First-principles data

ordered MgSnAs0.5P1.5 [C2] by AFQMC on the volume (with the RPA's size correction) => B0 (AFQMC) 62.7 GPa, V_AFQMC 25.25 Å3/atom, relative change in cell volume on going from DFT to auxiliary-field QMC -1.5 %
AgCu2PSe4 [I-42m] by AFQMC on the volume (with the RPA's size correction) => B0 (AFQMC) 71.5 GPa, V_AFQMC 21.45 Å3/atom, relative change in cell volume on going from DFT to auxiliary-field QMC -1.4 %